DFT results

HgSbTe2 (space group Amm2) | LDA | density of states within about 0.2 eV of the Fermi energy: 0.419 states/eV per atom | ⟨v<sub>F</sub>⟩: 7.948 10⁵ m/s
HfSe<sub>6</sub>Sr<sub>2</sub>Ti (space group #99), under an applied pressure of 1.5 GPa | LDA | density of states within about 0.2 eV of the Fermi energy: 0.188 states/eV per atom
Ge<sub>2</sub>Ir<sub>3</sub>SiV<sub>3</sub> (space group #189) | PBEsol | density of states within about 0.2 eV of the Fermi energy: 0.957 states/eV per atom | spin polarization near the Fermi level: 44.37 % | maximum local spin moment: 1.158 μ_B
Ge<sub>2</sub>Mn<sub>3</sub>Sn (space group #191) | PBEsol+SOC | density of states within about 0.2 eV of the Fermi energy: 0.504 states/eV per atom | maximum local spin moment: 1.988 μ_B | largest absolute orbital contribution to an atom's magnetic moment: 0.027 μ_B
CaLaSe<sub>2</sub> (space group #123), (001) in-plane biaxial strain of +1.5% | LDA | density of states within about 0.2 eV of the Fermi energy: 0.304 states/eV per atom | ⟨v<sub>F</sub>⟩: 8.088 10⁵ m/s | strain energy: 6.562 meV atom⁻¹ | mean in-plane normal stress in the tension-positive convention: 2.582 GPa
tin monocarbide (SnC) (space group #115) | HSE06 | density of states within about 0.2 eV of the Fermi energy: 0.245 states/eV per atom
MgY3Rh3Zn2 (space group Amm2) | SCAN+rVV10 | density of states within about 0.2 eV of the Fermi energy: 0.496 states/eV per atom
β-elemental tin | HSE06 | density of states within about 0.2 eV of the Fermi energy: 0.416 states/eV per atom | ⟨v<sub>F</sub>⟩: 14.22 10⁵ m/s